Calculated properties

1. α-gallium(III) nitride, germanium-for-nitrogen substitution, spin state with total moment 0 μB for defect charge +5 and 1 μB for defect charge +4, metastable form of the defect at charge +4: HISS + one-dimensional multiphonon theory with HSE06 coupling (remark: it has rearranged away from the named sites; the same atoms are lower as another defect; one charge is never the lowest (negative U); an unsure charge correction; the carrier changes its orbital on the way; from an extrapolated curve; other routes probably dominate; such values missed their lab check badly, and real capture can be far faster) electron capture cross section by direct multiphonon emission at 300 K for the defect in charge state +5 2e-17 cm²
2. β-Si3N4 [P63/m], interstitial Rh, net spin 1 μB at charge 0 and 0 μB at charge -1: HISS + one-dimensional multiphonon theory with HSE06 coupling (remark: the carrier changes its orbital on the way; such values missed their lab check badly, and real capture can be far faster) electron capture cross section by direct multiphonon emission at 300 K for the defect in charge state 0 4.7e-17 cm²
3. InGaZnO4 [P2/m], vacancy of O, with its cations ordered, on the O site with 1 Ga + 3 In neighbours at a mean 2.15 Å, net spin 0 μB at charge +2 and 1 μB at charge +1, in a metastable form at charge +1: HISS + one-dimensional multiphonon theory with HSE06 coupling (remark: one charge is never the lowest (negative U); from an extrapolated curve; near or past the s-wave limit, so it only shows fast capture; such values missed their lab check badly, and real capture can be far faster) electron capture cross section by direct multiphonon emission at 300 K for the defect in charge state +2 1.1e-12 cm²
4. 4H-silicon carbide, carbon interstitial, spin state with total moment 2 μB for defect charge 0 and 1 μB for defect charge -1, metastable form of the defect at charge -1: HSE06 + one-dimensional multiphonon theory (remark: the spin is unsure; such values missed their lab check badly, and real capture can be far faster) electron capture cross section by direct multiphonon emission at 300 K for the defect in charge state 0 2.4e-15 cm², electron capture cross section by direct multiphonon emission at 150 K for the defect in charge state 0 3.5e-15 cm², electron capture cross section by direct multiphonon emission at 450 K for the defect in charge state 0 1.9e-15 cm², electron capture coefficient Cn at 300 K by direct multiphonon capture, initial charge state 0 4.8e-08 cm³/s, Ea of the electron capture cross section around 300 K, defect initially in charge state 0 -0.01 eV
5. monoclinic hafnia [P21/c], defect pair of hydrogen in an interstitial position and a fluorine-for-oxygen substitution, O site type: 3 × Hf at mean 2.08 Å, spin polarization 1 μB at q = +1 and 0 μB at q = 0, metastable minimum used for q = +1: DD-r2SCAN + one-dimensional multiphonon theory with HSE06 coupling (remark: one charge is never the lowest (negative U); one vibration describes it poorly; the host also self-traps holes; such values missed their lab check badly, and real capture can be far faster) hole-capture cross section of the 0 charge state at 300 K, direct multiphonon process 4.8e-18 cm²
6. diamond cubic silicon, selenium at a substitutional site, overall spin moment 1 μB when the defect charge is +1, 0 μB when it is 0: HSE06 + one-dimensional multiphonon theory (remark: from an extrapolated curve; other routes probably dominate; such values missed their lab check badly, and real capture can be far faster) electron capture cross section by direct multiphonon emission at 300 K for the defect in charge state +1 8.6e-17 cm², electron capture cross section by direct multiphonon emission at 150 K for the defect in charge state +1 6.3e-17 cm², electron capture cross section by direct multiphonon emission at 450 K for the defect in charge state +1 1.5e-16 cm², electron capture coefficient Cn at 300 K by direct multiphonon capture, initial charge state +1 1.8e-09 cm³/s, Ea of the electron capture cross section around 300 K, defect initially in charge state +1 0.03 eV
7. zincblende Si0.5Ge0.5 [F-43m], technetium-for-silicon substitution, ordered compound, not a random alloy, M_tot(q = +1) = 2 μB, M_tot(q = 0) = 1 μB: DD-r2SCAN + one-dimensional multiphonon theory with HSE06 coupling (remark: other routes probably dominate; such values missed their lab check badly, and real capture can be far faster) hole-capture cross section of the 0 charge state at 300 K, direct multiphonon process 1.1e-19 cm²
8. alpha-quartz SiO2 [P3221], vacancy of O, net spin 1 μB at charge +1 and 0 μB at charge 0, in a metastable form at charge 0: r2SCAN + one-dimensional multiphonon theory with HSE06 coupling (remark: one charge is never the lowest (negative U); other routes probably dominate; such values missed their lab check badly, and real capture can be far faster) hole-capture cross section of the 0 charge state at 300 K, direct multiphonon process 1.3e-24 cm²
9. wurtzite AlN [P63mc], Si on N's site, net spin 3 μB at charge +2 and 2 μB at charge +1: DD-r2SCAN + one-dimensional multiphonon theory with HSE06 coupling (remark: the spin is unsure; such values missed their lab check badly, and real capture can be far faster) hole-capture cross section of the +1 charge state at 300 K, direct multiphonon process 1e-24 cm²
10. c-indium(III) oxide, molybdenum-for-indium substitution, In site type: 6 × O at mean 2.19 Å, spin polarization 1 μB at q = +2 and 2 μB at q = +1, metastable minimum used for q = +2: HSE06 + one-dimensional multiphonon theory (remark: other routes probably dominate; such values missed their lab check badly, and real capture can be far faster) electron capture cross section by direct multiphonon emission at 300 K for the defect in charge state +2 1.2e-15 cm², electron capture cross section by direct multiphonon emission at 150 K for the defect in charge state +2 1.9e-15 cm², electron capture cross section by direct multiphonon emission at 450 K for the defect in charge state +2 1e-15 cm², electron capture coefficient Cn at 300 K by direct multiphonon capture, initial charge state +2 3e-08 cm³/s, Ea of the electron capture cross section around 300 K, defect initially in charge state +2 -0.01 eV